Computed values

crystal  space group  case  method  remark  result
cubic HfCo5  F-43m, #216  -  HISS  -  density of states within about 0.2 eV of the Fermi level 0.437 states/eV per atom; spin polarisation near the Fermi level -4.06 %; largest spin moment on one atom 1.966 μB
orthorhombic TiPdSi2  Pmmm, #47  -  r²SCAN  -  density of states within about 0.2 eV of the Fermi level 0.454 states/eV per atom; mean Fermi velocity 4.703 10⁵ m/s
rhombohedral USn  R-3m, #166  +1.6% uniaxial strain along [0001]  LDA  -  density of states within about 0.2 eV of the Fermi level 2.438 states/eV per atom; mean Fermi velocity 2.344 10⁵ m/s; spin polarisation near the Fermi level 37.58 %; largest spin moment on one atom 1.604 μB; energy relative to the unstrained cell 3.320 meV/atom; uniaxial stress, positive in tension 2.975 GPa
rhombohedral Pd2Te3  R-3m, #166  -  SCAN  doubtful  density of states within about 0.2 eV of the Fermi level 0.382 states/eV per atom
hexagonal Zr3ReAl3Si2  P-62m, #189  -  LDA  -  density of states within about 0.2 eV of the Fermi level 0.568 states/eV per atom
cubic ZrCuF6  -  -  r²SCAN  doubtful: the average over energy may be far from the value at the Fermi level itself, and can even change the other way  density of states within about 0.2 eV of the Fermi level 0.531 states/eV per atom
orthorhombic Hf2WSi2Ge  Cmmm, #65  -  r²SCAN  -  density of states within about 0.2 eV of the Fermi level 0.526 states/eV per atom
tetragonal Mo2Co  I4/mcm, #140  -  HSE06  -  density of states within about 0.2 eV of the Fermi level 0.736 states/eV per atom; shear modulus (Hill average) 124.1 GPa; Young's modulus (Hill average) 326.2 GPa; elastic constant C11 473.1 GPa; elastic constant C12 235.3 GPa; elastic constant C13 189.4 GPa